Compound, Space group, Case, Theory, Remark, Result
NiB, Pnma, -, RPA@r2SCAN, -, relative total energy (Cmcm phase taken as zero) 7.43 meV atom⁻¹
triclinic C₄F₁₂P₂, P1̄, 1 GPa, rVV10, without LO-TO splitting, ω_max(Γ) 1121 cm-1
monoclinic ordered ScAl₀.₂₅Ga₀.₇₅, Cm, 5 GPa, r2SCAN meta-GGA, without LO-TO splitting, ω_max(Γ) 366 cm-1
RbCdSb, P63/mmc, -, PBEsol+D3(BJ), -, volume 33.4 Å3/atom
rhombohedral AgNaSn₂I₆, R3, -, WC, -, lowest Γ-point phonon frequency excluding acoustic modes (imaginary reported as negative) 23.58 cm-1
Hf2Sn2O, P4/mmm, -, DFT (PBEsol), -, D(E) averaged from about 0.2 eV below to about 0.2 eV above EF 0.416 states/eV per atom; Hill shear modulus 38.45 GPa; isotropic Young's modulus in the Voigt–Reuss–Hill (VRH) scheme 103.7 GPa; c11 127.1 GPa; c12 95.12 GPa; c13 75.40 GPa
cubic MgZrRu₄, F4̄3m, (001)-plane biaxial strain: +3%, OFR2, -, "D(E) averaged from about 0.2 eV below to about 0.2 eV above EF 1.102 states/eV per atom; strain energy 11.93 meV atom⁻¹; average in-plane normal stress (+ tensile, − compressive) 4.424 GPa"
LiBa2AgP2, P-6m2, -, mTASK, -, me* 0.51 mₑ
rhombohedral TlAsF₆, R3̄, (112̄0)-plane biaxial strain: -1.5%, r2SCANh, -, calculated smallest direct gap 6.230 eV
cubic ordered Hg₀.₂₅Zn₀.₇₅S, P4̄3m, -, B3LYP+SOC, -, calculated smallest direct gap 2.416 eV
tetragonal Ba₃Lu₂O₆, I4/mmm, -, r2SCAN meta-GGA, -, lowest Γ-point phonon frequency excluding acoustic modes (imaginary reported as negative) 53.71 cm-1; average ε∞ 3.924; isotropically averaged refractive index n(λ → ∞) 1.981; Δn (ne − no) 0.059
MoPtAl2, P4/mmm, -1% biaxial strain in the (001) plane, DFT (PBEsol), -, volume 14.4 Å3/atom